{"compound": "Y interface diffusion at the Rh(111) ∥ α-quartz SiO2(0001) CSL interface (O-terminated)", "system": "13:4 lattice match, 13.9° rotation, strains of -1.5% and -1.5% in SiO2", "method": "RPBE", "remark": "the same calculation in r2SCAN missed its lab check; an idealized interface; metastable, as the host can rebuild around the defect; the defect probably lies lower away from the interface", "minimum activation energy over directions, referenced to bulk diffusion [eV]": 0.47, "difference between grain-boundary and bulk activation energies plus segregation energy (lowest-barrier direction) [eV]": -4.45}
{"compound": "Co diffusion along the Σ13 (431)[-111] symmetric tilt grain boundary in fcc Cu", "method": "DFT (r2SCAN)", "remark": "this method missed its lab check; may depend on the cell's width", "minimum activation energy over directions, referenced to bulk diffusion [eV]": -0.54, "difference between grain-boundary and bulk activation energies plus segregation energy (lowest-barrier direction) [eV]": -0.54}
{"compound": "diffusion of Cl along the Σ3 (112) symmetric tilt grain boundary with a [1-10] tilt axis in bcc W", "method": "DFT (PBEsol)", "remark": "the same calculation in r2SCAN missed its lab check; may depend on the cell's width; metastable, as the host can rebuild around the defect", "minimum activation energy over directions, referenced to bulk diffusion [eV]": -0.71, "difference between grain-boundary and bulk activation energies plus segregation energy (lowest-barrier direction) [eV]": -1.41}